First-principles data

Calculations on SbNO (space group Cc) with DFT (PBEsol) (remark: without LO-TO splitting) yield a maximum zone-center phonon frequency (no LO-TO splitting) of 843 cm⁻¹.
Calculations on B6P2AsSb3 (space group P3m1) (-1.6% biaxial strain in the (10-10) plane) with DFT-LDA yield a mean atomic volume of 14.4 Å3/atom.
With r2SCAN meta-GGA, we obtain for SrAgSi$_3$ (space group I4mm) (+1.2% biaxial strain in the (110) plane) a length of lattice vector a of 4.388 Å, a lattice parameter c of 10.37 Å, a volumetric mass density of 4.652 g cm⁻³, a mean NN distance of 2.694 Å, a minimum first-shell distance around Ag of 2.581 Å and a maximum first-shell bond length around silver of 2.583 Å.
Calculations on LaRh2B2O (space group I4/mmm) with r2SCAN meta-GGA yield a lowest ω$_{opt}$(Γ) (< 0 if imaginary) of 113.5 cm⁻¹.
Calculations on zinc-blende SiGe (space group F$\bar{4}$3m) (+2.25% uniaxial strain along [110]) with Tersoff (force field) yield a mean atomic volume of 21.5 Å3/atom.
Calculations on Ca$_2$AgY (space group P4mm) with DFT (PBEsol) yield a C$_{13}$ of 20.42 GPa, a C$_{33}$ of 48.83 GPa, a C$_{44}$ of 19.15 GPa, an intraband plasma frequency ω$_p$ (isotropic average) of 2.812 eV, an unscreened plasma energy in the basal plane of 2.565 eV and a c-axis Drude plasma frequency of 3.249 eV.
Calculations on LiAlS2 (space group I-42d) with DFT (PBEsol) yield a Debye temperature from elastic constants of 395.2 K.
Calculations on Cs$_2$Pb$_2$STe$_2$ (space group C2/m) with vdW-DF3-opt2 yield a hole eff. mass (directional harmonic avg.) of 1.133 m₀.
Calculations on Au2AgIn2Sn (space group P-4m2) (-0.75% biaxial strain in the (001) plane) with HSE06 hybrid DFT yield a lowest ω$_{opt}$(Γ) (< 0 if imaginary) of 40.09 cm⁻¹.
Calculations on ZrMoS4 (space group R3m) with GFN1-xTB (tight binding) (remark: doubtful: it relaxed to a cell whose proportions differ from the given one's by over 8%) yield a bulk modulus K of 52 GPa.
With DFT (PBEsol), we obtain for ZrCuInAl (space group Pmmm) a ΔE$_f$ of -0.32 eV atom⁻¹.
With DFT-LDA, we obtain for In$_2$GaAs$_2$Sb (space group P3m1) a calculated band gap of 0.00 eV.
With DSH, we obtain for B3 magnesium telluride (-3.6% uniaxial strain along [001]) a calculated minimum vertical band gap of 3.643 eV. In experiments on unstrained MgTe (zincblende, F-43m), the band gap is 3.4 eV (direct, low temperature).
With r2SCAN meta-GGA, we obtain for In$_4$AsPBi$_2$ (space group I$\bar{4}$) (+0.75% biaxial strain in the (001) plane) a mean atomic volume of 32.5 Å3/atom.
Calculations on trigonal lithium niobate (-2% biaxial strain in the (0001) plane) with DFT (PBEsol) yield a calculated band gap of 3.52 eV. As measured, unstrained LiNbO3 (R3c) has a band gap of 4.0 eV (approximate).
With r²SCAN+rVV10+SOC, we obtain for KHg$_2$AlS$_4$ (space group I222) (at 0.5 GPa) a calculated band gap of 1.77 eV.
Calculations on ε1-copper germanide (space group Pmmn) (-1.5% uniaxial strain along [001]) with DFT (PBEsol) yield a DOS within ~0.2 eV of E$_F$ of 0.267 states/eV per atom, an energy relative to the unstrained structure of 0.875 meV/atom and a uniaxial stress (+ tensile, − compressive) of -1.732 GPa.
Calculations on AlSnO$_3$ (space group P$\bar{3}$1m) with DFT (PBEsol) yield a lowest ω$_{opt}$(Γ) (< 0 if imaginary) of 135.6 cm⁻¹, a direction-averaged optical dielectric constant of 4.126, an orientationally averaged refractive index in the long-wavelength limit of 2.031 and a signed birefringence (n$_ε$ − n$_ω$) of 0.273.
With DFT (PBEsol), we obtain for SnGe6Si (space group P3m1) (at 1 GPa) a lowest ω$_{opt}$(Γ) (< 0 if imaginary) of 40.15 cm⁻¹.
Calculations on HfZr2VN4 (space group P2/m) (on the lattice of HfZr2TaN4) with HSE06 hybrid DFT yield a DOS within ~0.2 eV of E$_F$ of 0.186 states/eV per atom, a spin polarization P close to the Fermi level of -31.22 % and a largest local magnetic moment (spin contribution) of 2.064 μ_B.
With TASK, we obtain for aluminum niobate (AlNbO$_4$) (space group P2/c) an effective mass of electrons of 1.65 m₀.
With r2SCAN meta-GGA, we obtain for Rb$_2$NaInF$_6$ (space group I4/m) (remark: doubtful) a static k value of 7.4.
With AM05, we obtain for Au$_2$In$_2$PdSb (space group R3m) a DOS within ~0.2 eV of E$_F$ of 0.428 states/eV per atom.
With DFT (PBEsol), we obtain for Hf3Fe2Ni (space group P4/mmm) (+3% uniaxial strain along [100], other dimensions held) a DOS within ~0.2 eV of E$_F$ of 0.870 states/eV per atom and a uniaxial stress (+ tensile, − compressive) of 8.118 GPa.